Relaxed structures from a DFT study of the C vacancy at the C core of the 90° Shockley partial in SiC (F-43m)

They can include metastable forms and reference structures, such as a clean host or a free molecule. Learned potentials proposed many of the starting structures, and made any amorphous part.

The defect in the dipole's cell (C287Si288, charge -1, net moment 0.9 μB), relaxed in r2SCAN:
575
Lattice="15.0888 -15.1411 0.0158 16.9147 15.1411 -0.0209 0 0 12.3218" pbc="T T T"
C 15.707 -12.926 0.027
Si 17.457 -12.285 0.022
C 12.053 -10.416 0.027
C 17.393 -10.399 0.012
Si 13.834 -9.777 0.02
C 8.444 -7.888 0.026
C 13.821 -7.883 0.012
Si 15.606 -7.253 0.006
Si 10.241 -7.242 0.012
Si 6.602 -4.698 0.018
C 27.804 -2.875 0.041
C 6.525 -2.806 0.013
Si 2.87 -2.197 0.023
Si 24.419 -2.23 0.003
C 2.611 -0.309 0.045
C 29.293 -0.328 0.031
Si 0.804 0.322 0.026
Si 6.053 0.36 0.023
C 27.261 2.171 0.039
Si 29.039 2.829 0.02
C 18.159 4.734 -0.006
C 23.561 4.659 0.035
C 12.868 4.77 -0.004
Si 19.956 5.349 0.001
Si 25.355 5.323 0.019
Si 14.632 5.382 -0.006
C 19.969 7.25 0.004
C 14.634 7.263 0
Si 11.096 7.868 0.005
Si 16.399 7.891 -0.001
Si 21.76 7.881 0.012
C 11.064 9.739 0.024
C 16.358 9.779 0.002
C 21.732 9.785 0.004
Si 12.806 10.386 0.014
Si 18.124 10.409 0.001
C 18.024 12.299 0
Si 14.44 12.924 0.012
Si 27.45 0.278 0.056
Si 10.921 0.5 0.134
Si 23.556 2.723 0.065
Si 8.821 0.504 1.164
C 20.032 -10.367 1.529
C 16.491 -7.884 1.545
C 21.775 -7.878 1.526
Si 23.543 -7.282 1.533
Si 18.26 -7.249 1.538
C 18.293 -5.368 1.533
C 23.53 -5.429 1.531
C 12.968 -5.35 1.548
Si 20.067 -4.753 1.529
Si 9.369 -4.662 1.514
Si 14.774 -4.725 1.542
C 20.165 -2.87 1.518
C 14.886 -2.835 1.54
C 9.411 -2.734 1.451
Si 21.948 -2.283 1.52
Si 11.343 -2.15 1.523
Si 16.705 -2.201 1.527
C 22.361 -0.412 1.451
C 16.961 -0.316 1.513
Si 18.796 0.309 1.479
C 3.261 2.228 1.543
C 13.654 2.224 1.532
C 18.976 2.199 1.515
C 8.453 2.319 1.464
Si 20.809 2.795 1.52
Si 4.984 2.904 1.52
Si 10.205 2.949 1.518
Si 15.433 2.853 1.53
C 15.499 4.742 1.533
C 20.856 4.702 1.537
C 10.221 4.8 1.528
Si 6.698 5.404 1.501
Si 11.99 5.39 1.533
Si 17.279 5.369 1.534
C 11.984 7.258 1.54
C 17.291 7.262 1.538
Si 13.744 7.885 1.539
Si 19.073 7.889 1.542
C 13.704 9.764 1.545
C 19.04 9.787 1.542
Si 15.455 10.403 1.541
Si 20.821 10.428 1.543
C 15.359 12.289 1.541
Si 17.101 12.933 1.539
C 16.883 14.825 1.539
C 13.053 -12.928 1.575
Si 14.814 -12.292 1.569
C 14.739 -10.403 1.559
Si 11.139 -9.795 1.568
Si 16.506 -9.769 1.552
C 11.133 -7.882 1.556
Si 7.548 -7.235 1.567
Si 12.932 -7.249 1.553
C 7.551 -5.301 1.554
Si 25.257 -4.767 1.569
C 25.19 -2.864 1.614
C 3.823 -2.815 1.566
Si 26.907 -2.225 1.59
Si 5.61 -2.146 1.576
C 26.569 -0.377 1.6
C 5.336 -0.258 1.62
C 11.764 -0.296 1.585
Si 3.48 0.342 1.575
Si 13.511 0.331 1.551
Si 30.167 0.319 1.552
C 24.454 2.067 1.632
Si 26.303 2.746 1.584
C 26.257 4.675 1.56
Si 22.664 5.314 1.568
C 22.672 7.243 1.554
Si 24.249 0.166 1.908
C 9.097 -0.276 2.893
Si 8.604 -2.105 3.024
C 19.611 -0.336 3.021
Si 21.438 0.257 2.967
Si 7.582 2.948 3.012
C 7.581 4.803 3.036
C 15.716 -12.925 3.108
Si 17.466 -12.285 3.103
C 12.061 -10.408 3.107
C 17.396 -10.402 3.092
Si 13.841 -9.773 3.099
Si 19.15 -9.759 3.08
C 8.445 -7.884 3.106
C 13.827 -7.881 3.092
C 19.131 -7.887 3.077
Si 15.61 -7.25 3.085
Si 20.894 -7.272 3.07
Si 10.239 -7.228 3.093
C 15.648 -5.362 3.08
C 20.903 -5.415 3.07
C 10.259 -5.301 3.076
Si 22.666 -4.843 3.075
Si 12.083 -4.701 3.087
Si 17.434 -4.73 3.072
Si 6.654 -4.64 3.1
C 22.681 -3.019 3.07
C 27.828 -2.879 3.101
C 12.168 -2.803 3.093
C 17.547 -2.844 3.065
C 6.645 -2.671 3.098
Si 2.865 -2.199 3.1
Si 14.031 -2.188 3.082
Si 19.342 -2.221 3.053
C 2.623 -0.307 3.1
C 14.309 -0.306 3.101
C 29.33 -0.322 3.081
Si 0.822 0.324 3.092
Si 10.873 0.349 3.086
Si 16.119 0.325 3.069
Si 27.49 0.296 3.074
C 21.69 2.147 3.073
C 11.02 2.241 3.053
C 16.294 2.215 3.065
C 27.273 2.19 3.113
C 5.825 2.351 3.072
Si 18.096 2.841 3.058
Si 29.049 2.838 3.095
Si 12.795 2.859 3.066
C 12.848 4.743 3.071
C 18.165 4.736 3.07
C 23.564 4.657 3.122
Si 25.36 5.328 3.1
Si 9.344 5.406 3.062
Si 14.621 5.368 3.072
Si 19.963 5.354 3.076
C 9.335 7.263 3.065
C 14.627 7.253 3.076
C 19.979 7.262 3.08
Si 11.096 7.877 3.074
Si 16.396 7.886 3.078
Si 21.775 7.899 3.088
C 11.068 9.747 3.083
C 16.356 9.775 3.08
C 21.763 9.825 3.082
Si 12.815 10.385 3.082
Si 18.122 10.407 3.081
C 18.021 12.297 3.078
Si 14.458 12.929 3.077
Si 24.352 -2.332 3.249
Si 6.015 0.499 3.222
Si 23.56 2.719 3.173
C 23.893 -0.521 3.771
Si 8.11 0.509 4.251
C 22.342 -0.498 4.39
C 8.441 2.32 4.547
C 14.739 -10.405 4.641
C 20.03 -10.364 4.63
Si 11.154 -9.774 4.646
Si 16.506 -9.771 4.633
C 11.142 -7.869 4.633
C 16.489 -7.885 4.626
C 21.777 -7.88 4.611
Si 18.258 -7.252 4.618
Si 23.545 -7.282 4.624
Si 7.546 -7.233 4.645
Si 12.937 -7.244 4.63
C 18.287 -5.374 4.614
C 23.543 -5.428 4.626
C 7.55 -5.302 4.64
C 12.973 -5.35 4.622
Si 20.059 -4.763 4.608
Si 9.367 -4.663 4.627
Si 14.776 -4.726 4.619
C 20.141 -2.89 4.601
C 3.805 -2.834 4.635
C 14.89 -2.839 4.614
C 9.404 -2.734 4.622
Si 21.911 -2.325 4.589
Si 26.967 -2.26 4.646
Si 11.3 -2.152 4.649
Si 16.705 -2.201 4.603
Si 5.575 -2.147 4.636
C 26.776 -0.37 4.618
C 16.96 -0.316 4.598
Si 13.447 0.343 4.636
Si 18.769 0.314 4.568
Si 30.181 0.316 4.623
C 3.254 2.228 4.633
C 13.643 2.227 4.61
C 18.963 2.205 4.597
Si 15.43 2.849 4.605
Si 20.789 2.813 4.599
Si 4.98 2.908 4.625
Si 10.199 2.903 4.591
C 15.496 4.74 4.611
C 20.849 4.715 4.617
C 26.285 4.718 4.641
C 10.216 4.771 4.597
Si 22.656 5.328 4.643
Si 6.699 5.4 4.588
Si 11.983 5.38 4.609
Si 17.279 5.366 4.611
C 11.98 7.253 4.613
C 17.289 7.258 4.617
C 22.669 7.25 4.631
Si 13.743 7.877 4.615
Si 19.071 7.885 4.62
C 13.706 9.753 4.617
C 19.035 9.78 4.62
Si 15.457 10.4 4.619
Si 20.815 10.418 4.622
C 15.364 12.289 4.619
Si 17.108 12.933 4.62
C 16.905 14.826 4.618
C 13.05 -12.931 4.658
Si 14.815 -12.295 4.65
Si 25.297 -4.818 4.66
C 25.286 -2.97 4.71
C 5.162 -0.284 4.69
C 11.583 -0.267 4.689
Si 3.418 0.334 4.661
C 24.576 2.135 4.746
Si 26.353 2.817 4.666
Si 25.029 0.258 4.983
C 7.826 -0.284 5.964
Si 21.506 0.262 6.013
C 17.536 -2.844 6.146
Si 19.331 -2.218 6.129
Si 8.322 -2.139 6.097
C 19.635 -0.337 6.076
Si 16.107 0.325 6.133
Si 27.578 0.266 6.149
C 16.287 2.214 6.145
C 21.695 2.159 6.12
C 5.875 2.254 6.149
C 11.076 2.347 6.146
Si 18.089 2.841 6.139
Si 7.59 2.931 6.101
Si 12.83 2.902 6.15
C 7.579 4.787 6.122
Si 9.345 5.385 6.138
C 9.339 7.239 6.143
C 15.711 -12.926 6.194
Si 17.46 -12.285 6.186
C 12.056 -10.412 6.188
C 17.395 -10.398 6.174
Si 13.837 -9.775 6.182
Si 19.147 -9.743 6.163
C 8.444 -7.881 6.188
C 13.823 -7.882 6.173
C 19.135 -7.87 6.159
Si 15.607 -7.252 6.167
Si 20.903 -7.256 6.152
Si 10.241 -7.239 6.173
C 15.643 -5.363 6.161
C 20.924 -5.383 6.151
C 10.272 -5.327 6.156
Si 22.696 -4.789 6.162
Si 6.602 -4.698 6.18
Si 12.092 -4.713 6.163
Si 17.428 -4.732 6.153
C 22.753 -2.905 6.157
C 27.845 -2.914 6.18
C 6.525 -2.805 6.175
C 12.198 -2.822 6.158
Si 2.873 -2.198 6.186
Si 14.037 -2.196 6.154
C 2.618 -0.31 6.212
C 14.305 -0.311 6.152
C 29.37 -0.336 6.172
Si 0.815 0.322 6.196
Si 6.051 0.359 6.185
C 27.273 2.161 6.203
Si 23.547 2.757 6.219
Si 29.048 2.834 6.184
C 18.159 4.734 6.152
C 23.554 4.681 6.19
C 12.867 4.771 6.152
Si 25.354 5.333 6.179
Si 14.631 5.382 6.153
Si 19.956 5.35 6.158
C 14.632 7.262 6.158
C 19.969 7.251 6.163
Si 11.102 7.852 6.162
Si 16.399 7.889 6.159
Si 21.76 7.881 6.171
C 11.08 9.712 6.183
C 16.358 9.777 6.162
C 21.732 9.785 6.164
Si 12.823 10.358 6.162
Si 18.125 10.408 6.162
C 18.027 12.298 6.163
Si 14.47 12.911 6.165
Si 24.522 -2.326 6.299
Si 10.922 0.499 6.294
C 25.064 -0.509 6.766
Si 8.822 0.502 7.325
C 26.578 -0.498 7.53
C 9.411 -2.734 7.612
C 22.149 -0.384 7.601
Si 18.761 0.311 7.636
C 8.453 2.316 7.624
C 13.05 -12.936 7.74
Si 14.812 -12.296 7.733
C 14.736 -10.408 7.722
C 20.03 -10.37 7.691
Si 11.129 -9.805 7.727
Si 16.504 -9.772 7.714
C 11.128 -7.888 7.717
C 16.487 -7.886 7.706
C 21.772 -7.888 7.688
Si 12.927 -7.253 7.714
Si 18.257 -7.251 7.699
Si 23.543 -7.301 7.695
Si 7.546 -7.234 7.729
C 23.537 -5.456 7.696
C 12.964 -5.353 7.709
C 18.285 -5.371 7.693
C 7.55 -5.3 7.716
Si 20.057 -4.755 7.689
Si 9.369 -4.663 7.675
Si 14.769 -4.728 7.701
C 20.138 -2.872 7.675
C 3.822 -2.816 7.729
C 14.878 -2.837 7.699
Si 21.908 -2.275 7.676
Si 26.958 -2.333 7.724
Si 11.343 -2.15 7.684
Si 16.692 -2.203 7.685
Si 5.61 -2.147 7.738
C 11.767 -0.297 7.746
C 16.94 -0.317 7.671
Si 3.479 0.341 7.742
Si 13.513 0.33 7.712
Si 30.164 0.312 7.72
C 3.261 2.226 7.707
C 13.654 2.224 7.692
C 18.965 2.2 7.674
Si 26.263 2.723 7.736
Si 20.795 2.803 7.678
Si 4.983 2.901 7.683
Si 10.205 2.945 7.679
Si 15.434 2.851 7.691
C 15.498 4.741 7.694
C 20.85 4.707 7.698
C 26.243 4.662 7.716
C 10.221 4.794 7.689
Si 22.657 5.32 7.731
Si 6.696 5.398 7.663
Si 11.991 5.382 7.694
Si 17.279 5.367 7.695
C 11.987 7.245 7.702
C 22.67 7.246 7.716
C 17.29 7.261 7.7
Si 13.745 7.876 7.702
Si 19.072 7.888 7.704
C 13.707 9.754 7.709
C 19.038 9.786 7.705
Si 15.457 10.397 7.705
Si 20.82 10.426 7.705
C 15.364 12.283 7.707
Si 17.104 12.93 7.705
C 16.881 14.821 7.711
Si 25.287 -4.853 7.757
C 25.262 -3.016 7.83
C 5.336 -0.26 7.783
C 24.378 2.101 7.809
Si 23.895 0.228 7.973
C 9.099 -0.277 9.054
Si 21.327 0.263 9.137
Si 19.146 -9.764 9.241
C 19.126 -7.893 9.238
Si 15.602 -7.257 9.246
Si 20.888 -7.28 9.229
C 15.64 -5.369 9.24
C 20.892 -5.426 9.226
C 10.257 -5.306 9.237
Si 22.655 -4.86 9.224
Si 12.081 -4.705 9.249
Si 17.423 -4.735 9.232
C 22.657 -3.04 9.203
C 17.527 -2.85 9.224
Si 14.029 -2.19 9.245
Si 19.311 -2.225 9.211
Si 8.605 -2.106 9.185
C 19.542 -0.338 9.194
C 29.248 -0.337 9.221
Si 10.875 0.348 9.248
Si 16.118 0.322 9.238
Si 27.362 0.256 9.197
C 21.654 2.148 9.24
C 11.02 2.24 9.215
C 16.294 2.213 9.229
C 5.824 2.348 9.234
Si 18.095 2.838 9.224
Si 29.022 2.814 9.25
Si 7.581 2.943 9.174
Si 12.797 2.857 9.229
C 12.848 4.74 9.235
C 18.164 4.734 9.233
C 7.58 4.798 9.197
Si 9.343 5.396 9.224
Si 14.621 5.367 9.236
Si 19.962 5.352 9.241
C 9.336 7.248 9.228
C 14.625 7.252 9.243
C 19.979 7.26 9.243
Si 11.104 7.845 9.248
Si 16.395 7.885 9.242
C 16.353 9.774 9.247
C 21.763 9.824 9.245
Si 18.12 10.406 9.245
C 18.018 12.296 9.245
Si 14.451 12.918 9.241
C 15.712 -12.928 9.272
Si 17.462 -12.288 9.266
C 12.044 -10.428 9.266
C 17.392 -10.405 9.253
Si 13.829 -9.785 9.26
C 8.441 -7.892 9.267
C 13.819 -7.891 9.252
Si 10.235 -7.234 9.254
Si 6.654 -4.641 9.262
C 27.834 -2.899 9.277
C 12.167 -2.806 9.255
C 6.645 -2.672 9.26
Si 24.339 -2.373 9.344
Si 2.862 -2.2 9.265
C 2.616 -0.309 9.267
C 14.309 -0.307 9.265
Si 0.81 0.321 9.262
C 27.23 2.151 9.258
Si 23.521 2.731 9.342
C 23.547 4.663 9.296
Si 25.349 5.316 9.262
Si 21.774 7.897 9.252
C 11.083 9.696 9.269
Si 12.816 10.362 9.255
Si 6.016 0.497 9.384
C 23.817 -0.546 9.733
Si 8.111 0.508 10.412
C 22.307 -0.523 10.493
C 20.116 -2.9 10.749
Si 21.879 -2.344 10.717
C 8.442 2.319 10.709
Si 6.697 5.396 10.748
C 13.03 -12.939 10.813
Si 14.802 -12.303 10.808
C 14.73 -10.412 10.801
C 20.028 -10.367 10.79
Si 11.14 -9.793 10.806
Si 16.5 -9.776 10.793
C 11.135 -7.882 10.793
C 16.483 -7.891 10.786
C 21.773 -7.885 10.77
Si 12.931 -7.251 10.791
Si 18.252 -7.257 10.778
Si 23.541 -7.289 10.781
Si 7.545 -7.238 10.807
C 12.969 -5.355 10.784
C 18.278 -5.38 10.773
C 23.532 -5.437 10.778
C 7.55 -5.305 10.801
Si 20.047 -4.772 10.763
Si 25.282 -4.826 10.814
Si 9.366 -4.665 10.789
Si 14.773 -4.73 10.782
C 25.253 -2.977 10.832
C 3.805 -2.834 10.796
C 14.888 -2.842 10.778
C 9.404 -2.736 10.783
Si 26.937 -2.272 10.809
Si 11.301 -2.153 10.811
Si 16.702 -2.204 10.771
Si 5.575 -2.148 10.798
C 26.671 -0.391 10.808
C 16.959 -0.319 10.775
Si 3.417 0.333 10.821
Si 13.448 0.341 10.801
Si 18.767 0.311 10.756
Si 30.11 0.309 10.787
C 3.254 2.227 10.794
C 13.643 2.225 10.774
C 18.96 2.202 10.769
Si 15.431 2.848 10.769
Si 20.784 2.807 10.775
Si 26.318 2.769 10.827
Si 4.979 2.907 10.785
Si 10.199 2.901 10.754
C 15.496 4.739 10.774
C 20.846 4.711 10.787
C 26.267 4.685 10.799
C 10.217 4.769 10.761
Si 22.653 5.326 10.815
Si 11.984 5.375 10.778
Si 17.279 5.365 10.775
C 11.982 7.244 10.789
C 22.668 7.248 10.798
C 17.289 7.257 10.78
Si 13.742 7.878 10.786
Si 19.071 7.884 10.783
C 13.702 9.759 10.796
C 19.035 9.779 10.783
Si 15.452 10.404 10.787
Si 20.815 10.418 10.784
C 15.351 12.294 10.789
Si 17.096 12.933 10.785
C 16.863 14.825 10.779
C 5.162 -0.284 10.851
C 11.584 -0.268 10.851
C 24.532 2.064 10.912
Si 24.853 0.095 11.064
C 7.827 -0.285 12.125
Si 21.597 0.237 12.189
Si 19.146 -9.745 12.323
C 19.132 -7.874 12.318
Si 20.899 -7.259 12.31
C 15.644 -5.364 12.323
C 20.914 -5.39 12.306
C 10.272 -5.33 12.317
Si 22.68 -4.795 12.308
Si 12.092 -4.714 12.324
Si 17.431 -4.733 12.316
C 22.707 -2.926 12.283
C 12.199 -2.823 12.32
C 17.545 -2.845 12.31
Si 14.039 -2.196 12.318
Si 19.347 -2.223 12.295
Si 8.323 -2.139 12.258
C 14.306 -0.312 12.318
C 19.686 -0.345 12.253
Si 16.109 0.324 12.304
C 21.71 2.14 12.291
C 16.287 2.214 12.31
C 5.876 2.255 12.309
C 11.076 2.347 12.309
Si 18.089 2.841 12.307
Si 7.591 2.933 12.262
Si 12.83 2.901 12.313
C 7.58 4.79 12.283
Si 9.345 5.39 12.299
C 9.336 7.247 12.304
